First-principles data

When W (space group Im-3m) (under a constant hydrostatic pressure of 8 GPa, in tension along [100], other stresses relaxed, stress and strain counted from the hydrostatic state) is calculated with r²SCAN, the transverse strain (along [010], at 1% tensile strain) is -0.3 %, the transverse strain (along [010], at 2.5% tensile strain) is -0.7 %, the transverse strain (along [010], at 5% tensile strain) is -1.4 %, the transverse strain (along [010], at 7.5% tensile strain) is -2.1 %, the transverse strain (along [010], at 10% tensile strain) is -2.8 % and the transverse strain (along [010], at 12.5% tensile strain) is -3.7 %.
We ran r²SCAN on AlN (space group P63mc) (wurtzite structure, in compression along [2-1-10], other stresses relaxed) and found that its transverse strain (along [0001], at 12% compressive strain) is 1.8 % and its transverse strain (along [0001], at 14% compressive strain) is 2.1 %.
We ran r²SCAN on Rh (space group Fm-3m) (in compression along [100], other stresses relaxed) (remark: past the first instability in r2SCAN) and found that its transverse strain (along [010], at 12% compressive strain) is 5.4 %, its transverse strain (along [010], at 13% compressive strain) is 6.1 % and its transverse strain (along [010], at 14% compressive strain) is 6.9 %.
We ran r²SCAN on N1 Ta1 (space group P-6m2) (WC-type crystal, [0001] compressive loading, cell otherwise free to relax) and found that its transverse strain (perpendicular to the load and to [2-1-10], at 12% compressive strain) is 2.6 %, its transverse strain (perpendicular to the load and to [2-1-10], at 14% compressive strain) is 3.2 %, its transverse strain (perpendicular to the load and to [2-1-10], at 16% compressive strain) is 3.8 %, its transverse strain (perpendicular to the load and to [2-1-10], at 18% compressive strain) is 4.5 % and its transverse strain (perpendicular to the load and to [2-1-10], at 20% compressive strain) is 5.3 %.
We ran r²SCAN on O2 Si1 (space group P3<sub>1</sub>21) (α-quartz structure, uniaxial tension along [10-11], all other stress components relaxed) (remark: the indices depend on the axes' setting, which may be turned 180° about c from the usual one) and found that its transverse strain (along [-12-10], at 1% tensile strain) is -0.3 %, its transverse strain (along [-12-10], at 2.5% tensile strain) is -0.6 %, its transverse strain (along [-12-10], at 5% tensile strain) is -1.0 %, its transverse strain (along [-12-10], at 7.5% tensile strain) is -1.3 %, its transverse strain (along [-12-10], at 8.8% tensile strain) is -1.6 % and its transverse strain (along [-12-10], at 10% tensile strain) is -2.0 %.
We ran r²SCAN on Ga1 N1 (space group P6<sub>3</sub>mc) (WZ structure, constant hydrostatic P = 8 GPa, tension ∥ [2-1-10], other σ<sub>ij</sub> relaxed, σ and ε referenced to the hydrostatic state at P) and found that its transverse strain (perpendicular to the load and to [0001], at 15% tensile strain) is -6.2 %, its transverse strain (perpendicular to the load and to [0001], at 17.5% tensile strain) is -7.4 %, its transverse strain (perpendicular to the load and to [0001], at 20% tensile strain) is -8.8 %, its transverse strain (perpendicular to the load and to [0001], at 22.5% tensile strain) is -10.7 % and its transverse strain (perpendicular to the load and to [0001], at 23.8% tensile strain) is -12.2 %.
We ran r²SCAN on an ordered alloy with Ga on 1 of 16 Si sites in Si (space group Fd-3m) (neutral Si15Ga cell of symmetry F-43m, in tension along [111], other stresses relaxed) and found that its transverse strain (along [1-10], at 1% tensile strain) is -0.3 %, its transverse strain (along [1-10], at 2.5% tensile strain) is -0.6 %, its transverse strain (along [1-10], at 5% tensile strain) is -1.1 %, its transverse strain (along [1-10], at 7.5% tensile strain) is -1.5 %, its transverse strain (along [1-10], at 10% tensile strain) is -1.7 % and its transverse strain (along [1-10], at 12.5% tensile strain) is -1.9 %.
When an ordered alloy with Sn on 1 of 16 C sites in C (space group Fd-3m) (neutral C15Sn cell of symmetry F-43m, in tension along [111], other stresses relaxed) is calculated with r²SCAN, the transverse strain (along [1-10], at 1% tensile strain) is -0.2 %, the transverse strain (along [1-10], at 2.5% tensile strain) is -0.6 %, the transverse strain (along [1-10], at 3.8% tensile strain) is -0.9 %, the transverse strain (along [1-10], at 4.4% tensile strain) is -1.0 %, the transverse strain (along [1-10], at 5% tensile strain) is -1.2 % and the transverse strain (along [1-10], at 5.6% tensile strain) is -1.4 %.
We ran r²SCAN on GaAs (space group F-43m) (in compression along [111], other stresses relaxed) and found that its transverse strain (perpendicular to the load and to [1-10], at 0.8% compressive strain) is 0.1 %, its transverse strain (perpendicular to the load and to [1-10], at 2% compressive strain) is 0.4 %, its transverse strain (perpendicular to the load and to [1-10], at 4% compressive strain) is 0.8 %, its transverse strain (perpendicular to the load and to [1-10], at 6% compressive strain) is 1.3 %, its transverse strain (perpendicular to the load and to [1-10], at 8% compressive strain) is 1.7 % and its transverse strain (perpendicular to the load and to [1-10], at 10% compressive strain) is 2.3 %.
When Ru (space group P63/mmc) (in tension along [10-11], other stresses relaxed) is calculated with r²SCAN, the transverse strain (along [-12-10], at 10.6% tensile strain) is -1.8 %, the transverse strain (along [-12-10], at 11.2% tensile strain) is -1.9 % and the transverse strain (along [-12-10], at 12.5% tensile strain) is 1.0 %.
When Mo1 Si2 (space group I4/mmm) (structure type C11b, tensile axis [001], superposed hydrostatic tension held at 2 GPa, other stresses relaxed, hydrostatic state taken as zero stress and strain) is calculated with r²SCAN (remark: past the first instability in r2SCAN), the transverse strain (perpendicular to the load and to [100], at 10% tensile strain) is -1.5 %, the transverse strain (perpendicular to the load and to [100], at 12.5% tensile strain) is -1.8 %, the transverse strain (perpendicular to the load and to [100], at 15% tensile strain) is -2.1 %, the transverse strain (perpendicular to the load and to [100], at 17.5% tensile strain) is -2.4 %, the transverse strain (perpendicular to the load and to [100], at 20% tensile strain) is -2.6 % and the transverse strain (perpendicular to the load and to [100], at 22.5% tensile strain) is -2.7 %.
We ran r²SCAN on Al (space group Fm-3m) (in tension along [211], other stresses relaxed) and found that its transverse strain (along [01-1], at 1% tensile strain) is -0.3 %, its transverse strain (along [01-1], at 2.5% tensile strain) is -0.7 %, its transverse strain (along [01-1], at 5% tensile strain) is -1.2 %, its transverse strain (along [01-1], at 7.5% tensile strain) is -1.6 %, its transverse strain (along [01-1], at 10% tensile strain) is -1.9 % and its transverse strain (along [01-1], at 12.5% tensile strain) is -2.1 %.
We ran r²SCAN on Al1 Ni1 (space group Pm-3m) (constant hydrostatic P = 4 GPa, tension ∥ [111], other σ<sub>ij</sub> relaxed, σ and ε referenced to the state under P alone) (remark: past the first instability in r2SCAN) and found that its transverse strain (perpendicular to the load and to [1-10], at 15% tensile strain) is -3.0 %, its transverse strain (perpendicular to the load and to [1-10], at 17.5% tensile strain) is -3.5 %, its transverse strain (perpendicular to the load and to [1-10], at 20% tensile strain) is -4.0 %, its transverse strain (perpendicular to the load and to [1-10], at 22.5% tensile strain) is -4.5 %, its transverse strain (perpendicular to the load and to [1-10], at 25% tensile strain) is -5.0 % and its transverse strain (perpendicular to the load and to [1-10], at 27.5% tensile strain) is -5.4 %.